First-principles data

1. adsorbed MoF on tetragonal MoSi2(112) (Si termination, 12.1 F/nm² preadsorbed), in-plane cell area 1.24 nm²: optB88-vdW//rev-vdW-DF2 (remark: the same calculation in rev-vdW-DF2 missed its lab check on clean surfaces; the surface itself rearranges; an adsorbed state may be short-lived; may include a further rebuilding of the surface) weakening of adsorption relative to the clean surface (positive if weaker) 0.80 eV
2. hydrogen adatom on CO-precovered iridium (111) (5.6 × 10¹⁴ CO per cm²), in-plane cell area 1.61 nm²: rev-vdW-DF2 (remark: this method missed its lab check on clean surfaces; the clean surface's cell may differ in width) weakening of adsorption relative to the clean surface (positive if weaker) 0.06 eV
3. H2 adsorbed on Mo(110) precovered with 1.1 PhEt per nm², 1.75 nm² cell, PhEt: ethylbenzene: optB88-vdW//rev-vdW-DF2 (remark: the same calculation in rev-vdW-DF2 missed its lab check on clean surfaces; it may split as it lands; the clean surface's cell may differ in width) weakening of adsorption relative to the clean surface (positive if weaker) 0.01 eV
4. CH3CH2OH adsorbed on the Ru(0001) surface with 1.9 preadsorbed EtCp ligands per nm², in-plane cell area 1.59 nm²: optB88-vdW//rev-vdW-DF2 (remark: the same calculation in rev-vdW-DF2 missed its lab check on clean surfaces; the clean surface's cell may differ in width; it binds differently on the clean surface) weakening of adsorption relative to the clean surface (positive if weaker) 0.13 eV
5. Al(CH3)3F adsorbate on Al-terminated RuAl(100) bearing 16.7 F atoms nm⁻², in-plane cell area 1.07 nm²: rev-vdW-DF2 (remark: this method missed its lab check on clean surfaces; the surface itself rearranges; an adsorbed state may be short-lived; the search may have missed a lower arrangement of the layer; it binds differently on the clean surface) weakening of adsorption relative to the clean surface (positive if weaker) 2.61 eV
6. Ta((CH3)3CN)(N(CH3)2)3 adsorbed on Al-terminated Al3Ta(110) precovered with 15.1 H per nm², in-plane cell area 1.86 nm²: optB88-vdW//rev-vdW-DF2 (remark: the same calculation in rev-vdW-DF2 missed its lab check on clean surfaces; it binds differently on the clean surface) weakening of adsorption relative to the clean surface (positive if weaker) 1.35 eV
7. atomic H adsorbed on Ru/Si-terminated CsCl-type RuSi(110) precovered with 1.2 dmbd per nm², 1.7 nm² cell, dmbd: 2,3-dimethylbutadiene: optB88-vdW//rev-vdW-DF2 (remark: the same calculation in rev-vdW-DF2 missed its lab check on clean surfaces; the clean surface's cell may differ in width) weakening of adsorption relative to the clean surface (positive if weaker) -0.07 eV
8. Al(CH3)3 adsorbed on Rh(111) precovered with 7.0 CH3 per nm², 1.01 nm² cell: rev-vdW-DF2 (remark: this method missed its lab check on clean surfaces; it binds differently on the clean surface) weakening of adsorption relative to the clean surface (positive if weaker) 1.75 eV